First-principles data

| crystal | case | functional | remark | ⁷¹Ga quadrupolar coupling constant C_Q [MHz] |
|---|---|---|---|---|
| amorphous In-Ga-Zn oxide (In:Ga:Zn = 2:3:1) | Ga atom (bonded to 4 O; 3.77 Å from the defect) at interstitial H (charge -1; as H on metal; nearest metals Ga at 1.7 Å, In at 2.2 Å, Ga at 2.8 Å, Zn at 2.9 Å and In at 3.0 Å) | HSE06 on r²SCAN geometries | such values missed their lab check; a learned potential made the glass; usually not the lowest form at this charge; includes a lasting rearrangement of the glass | 18.2 |
| amorphous Ga2O3 | Ga atom (bonded to 4 O; to 5 O without the defect; 2.23 Å from the defect) at an O vacancy (charge +2; the missing O was bonded to 3 Ga; nearest metals Ga at 2.1 Å, Ga at 2.1 Å, Ga at 2.2 Å, Ga at 3.1 Å and Ga at 3.1 Å) | HSE06 on r²SCAN geometries | such values missed their lab check; a learned potential made the glass | 19.3 |